Simulation summary

When NiPO4 [I41/a] (at 6 GPa) is calculated with r2SCAN meta-GGA, the density is 4.157 g/cm³, the mean distance to the nearest neighbour is 1.596 Å and the mean distance from the Ni site to its 4 nearest neighbours is 1.857 Å.
We ran HSE06 hybrid DFT on Bi4Au3AgO8 [No. 166] and found that its density is 9.388 g/cm³, its mean distance to the nearest neighbour is 2.112 Å, its lattice constant a is 7.417 Å, its lattice constant c is 18.52 Å and its mean distance from the Bi site to its 6 nearest neighbours is 2.390 Å.
When SiS2 [Fd-3m] is calculated with r2SCAN meta-GGA, the density is 1.358 g/cm³, the mean distance to the nearest neighbour is 2.092 Å, the lattice constant a is 9.661 Å and the mean distance from the S site to its 2 nearest neighbours is 2.092 Å. Experiment gives SiS2 (orthorhombic, Ibam) a density of 2.04 g/cm³.
We ran DFT (PBEsol) on MnVCo3Ni3 [Amm2] and found that its density is 8.975 g/cm³, its mean distance to the nearest neighbour is 2.424 Å, its lattice constant a is 3.535 Å, its lattice constant b is 6.947 Å, its lattice constant c is 6.913 Å and its mean distance from the V site to its 12 nearest neighbours is 2.464 Å.